ZnTiN2 (P-4m2)
functional: G0W0 from r²SCAN (with r²SCAN's spin-orbit coupling added)
minimum vertical band gap from one-shot GW with spin-orbit coupling: 3.93 eV
calculated direct QP gap minus fundamental QP gap (G_0W_0, SOC included): 1.28 eV

yttrium niobium oxide (YNb3O6) (P6322, hexagonal)
functional: G0W0 from r²SCAN (with r²SCAN's spin-orbit coupling added)
minimum vertical band gap from one-shot GW with spin-orbit coupling: 2.33 eV
calculated direct QP gap minus fundamental QP gap (G_0W_0, SOC included): 0.07 eV

MgAl2SiAs4 (I-42m, tetragonal)
functional: G0W0 from r²SCAN (with r²SCAN's spin-orbit coupling added)
minimum vertical band gap from one-shot GW with spin-orbit coupling: 2.27 eV
calculated direct QP gap minus fundamental QP gap (G_0W_0, SOC included): 0.00 eV

intermetallic K2CaBi2 (P4/mbm, tetragonal)
functional: G0W0 from r²SCAN (with r²SCAN's spin-orbit coupling added)
minimum vertical band gap from one-shot GW with spin-orbit coupling: 0.42 eV
calculated direct QP gap minus fundamental QP gap (G_0W_0, SOC included): 0.02 eV

lithium tantalum niobium oxide (Li2TaNbO6) (R3, rhombohedral)
functional: G0W0 from r²SCAN (with r²SCAN's spin-orbit coupling added)
minimum vertical band gap from one-shot GW with spin-orbit coupling: 5.57 eV
calculated direct QP gap minus fundamental QP gap (G_0W_0, SOC included): 0.07 eV

LuB3O6 (Cc, monoclinic)
functional: G0W0 from r²SCAN (with r²SCAN's spin-orbit coupling added)
minimum vertical band gap from one-shot GW with spin-orbit coupling: 8.77 eV
calculated direct QP gap minus fundamental QP gap (G_0W_0, SOC included): 0.33 eV

CdGe2Se (Pmn21, orthorhombic)
functional: G0W0 from r²SCAN (with r²SCAN's spin-orbit coupling added)
minimum vertical band gap from one-shot GW with spin-orbit coupling: 0.66 eV
calculated direct QP gap minus fundamental QP gap (G_0W_0, SOC included): 0.00 eV

Ge2O3 (R-3c, rhombohedral)
functional: G0W0 from r²SCAN (with r²SCAN's spin-orbit coupling added)
minimum vertical band gap from one-shot GW with spin-orbit coupling: 4.62 eV
calculated direct QP gap minus fundamental QP gap (G_0W_0, SOC included): 0.00 eV

HgCdZn2S4 (I-42m)
functional: G0W0 from r²SCAN (with r²SCAN's spin-orbit coupling added)
minimum vertical band gap from one-shot GW with spin-orbit coupling: 2.20 eV
calculated direct QP gap minus fundamental QP gap (G_0W_0, SOC included): 0.00 eV

zinc beryllium selenide (Zn3BeSe4) (P-43m, cubic)
functional: G0W0 from r²SCAN (with r²SCAN's spin-orbit coupling added)
minimum vertical band gap from one-shot GW with spin-orbit coupling: 3.27 eV
calculated direct QP gap minus fundamental QP gap (G_0W_0, SOC included): 0.00 eV

ZnB2Se4 (I-42m, tetragonal)
functional: G0W0 from r²SCAN (with r²SCAN's spin-orbit coupling added)
minimum vertical band gap from one-shot GW with spin-orbit coupling: 2.30 eV
calculated direct QP gap minus fundamental QP gap (G_0W_0, SOC included): 0.00 eV

MgSeO4 (Imma, orthorhombic)
functional: G0W0 from r²SCAN (with r²SCAN's spin-orbit coupling added)
minimum vertical band gap from one-shot GW with spin-orbit coupling: 6.77 eV
calculated direct QP gap minus fundamental QP gap (G_0W_0, SOC included): 0.00 eV

Si4BC4P (R3m, rhombohedral)
functional: G0W0 from r²SCAN
minimum vertical band gap from one-shot GW with spin-orbit coupling: 3.13 eV
calculated direct QP gap minus fundamental QP gap (G_0W_0, SOC included): 1.98 eV

zirconium tin oxide (Zr3SnO8) (P1, triclinic)
functional: G0W0 from r²SCAN (with r²SCAN's spin-orbit coupling added)
minimum vertical band gap from one-shot GW with spin-orbit coupling: 5.59 eV
calculated direct QP gap minus fundamental QP gap (G_0W_0, SOC included): 0.02 eV

MgIn2S4 (Imma)
functional: G0W0 from r²SCAN (with r²SCAN's spin-orbit coupling added)
minimum vertical band gap from one-shot GW with spin-orbit coupling: 2.36 eV
calculated direct QP gap minus fundamental QP gap (G_0W_0, SOC included): 0.02 eV

ZnSiAs2 (I212121, orthorhombic)
functional: G0W0 from r²SCAN (with r²SCAN's spin-orbit coupling added)
minimum vertical band gap from one-shot GW with spin-orbit coupling: 1.80 eV
calculated direct QP gap minus fundamental QP gap (G_0W_0, SOC included): 0.07 eV

BaGe2Te5 (R32, rhombohedral)
functional: G0W0 from r²SCAN (with r²SCAN's spin-orbit coupling added)
minimum vertical band gap from one-shot GW with spin-orbit coupling: 1.45 eV
calculated direct QP gap minus fundamental QP gap (G_0W_0, SOC included): 0.10 eV

calcium tin oxide (CaSn2O5) (Cmcm, orthorhombic)
functional: G0W0 from r²SCAN (with r²SCAN's spin-orbit coupling added)
minimum vertical band gap from one-shot GW with spin-orbit coupling: 3.90 eV
calculated direct QP gap minus fundamental QP gap (G_0W_0, SOC included): 0.06 eV

BaY6Si3B6O24F2 (P3m1, trigonal)
functional: G0W0 from r²SCAN (with r²SCAN's spin-orbit coupling added)
minimum vertical band gap from one-shot GW with spin-orbit coupling: 8.18 eV
calculated direct QP gap minus fundamental QP gap (G_0W_0, SOC included): 0.03 eV

ZnSiCO (R3m, rhombohedral)
functional: G0W0 from r²SCAN (with r²SCAN's spin-orbit coupling added)
minimum vertical band gap from one-shot GW with spin-orbit coupling: 3.56 eV
calculated direct QP gap minus fundamental QP gap (G_0W_0, SOC included): 0.00 eV

Sn4Si2TeSe2S5 (P1, triclinic)
functional: G0W0 from r²SCAN (with r²SCAN's spin-orbit coupling added)
minimum vertical band gap from one-shot GW with spin-orbit coupling: 2.27 eV
calculated direct QP gap minus fundamental QP gap (G_0W_0, SOC included): 0.00 eV

mercury fluoride (HgF2) (P42/mnm, tetragonal)
functional: G0W0 from r²SCAN (with r²SCAN's spin-orbit coupling added)
minimum vertical band gap from one-shot GW with spin-orbit coupling: 3.87 eV
calculated direct QP gap minus fundamental QP gap (G_0W_0, SOC included): 0.16 eV

KAu3SnSi2Te6 (P312)
functional: G0W0 from r²SCAN (with r²SCAN's spin-orbit coupling added)
minimum vertical band gap from one-shot GW with spin-orbit coupling: 1.65 eV
calculated direct QP gap minus fundamental QP gap (G_0W_0, SOC included): 0.39 eV

mercury indium telluride (HgIn2Te4) (P212121, orthorhombic)
functional: G0W0 from r²SCAN (with r²SCAN's spin-orbit coupling added)
minimum vertical band gap from one-shot GW with spin-orbit coupling: 1.08 eV
calculated direct QP gap minus fundamental QP gap (G_0W_0, SOC included): 0.00 eV